Calculated properties

Cr2Nb2C3 (C2/m); DFT-r2SCAN; volume per atom: 11.0 Å^3/atom
trigonal AlB₂N₂Sb (P3m1, #156), lattice fixed to that of AlB₂N₂As; DFT-r2SCAN; average distance from each atom to its closest neighbor: 1.746 Å; ⟨d_NN⟩ (Sb site, 4-fold coordination): 2.111 Å
PdCu2Te6 (P-31m); DFT-PBEsol; formation energy from the elements: -0.15 eV/atom
monoclinic Sn₃SSe₅ (Cm, #8); r2SCAN+D3(BJ); cell length a: 14.01 Å; length of lattice vector b: 3.799 Å; length of lattice vector c: 9.037 Å; calculated density: 5.607 g cm⁻³; average distance from each atom to its closest neighbor: 2.666 Å; interaxial angle β in the conventional cell: 105.3 deg
In2TaNbO8 (P2); DFT-HSE06; computed E_g^dir: 5.150 eV
TiCu5Au4 (C2/m); SevenNet-0 (machine-learned potential); formation energy from the elements: -0.14 eV/atom
N (Immm); rev-vdW-DF2 (remark: doubtful); reciprocal of the direction-averaged inverse hole effective mass: 6.145 m_e
tetragonal Ti₃Fe₂Pd (P4/mmm, #123); rSCAN; volume per atom: 13.7 Å^3/atom